Calculated properties

CsLuS2 in R-3m, (11-20) surface plane, 7.9 Å film / DFT-r2SCAN / surface formation energy: 0.53 J m-2
NbMoAs2 in P-6m2, (11-20) surface plane, 9.5 Å film / SevenNet-l3i5 (machine-learned potential) / surface formation energy: 0.86 J m-2
AgTlSe in Pnma, (010) surface plane, 6.9 Å film / DFT (LDA) (remark: doubtful: it includes the strain energy of another functional's geometry) / surface formation energy: 0.36 J m-2
t-zirconium dioxide, (101) surface plane, 11.8 Å film / DFT (LDA) (remark: doubtful: it includes the strain energy of another functional's geometry) / surface formation energy: 1.37 J m-2 [expt.: ZrO2 (tetragonal, P42/nmc): mean surface energy = 0.9 J/m² (nanostructure, surface enthalpy, nanocrystalline samples, area from XRD crystallite size, oxide melt solution calorimetry)]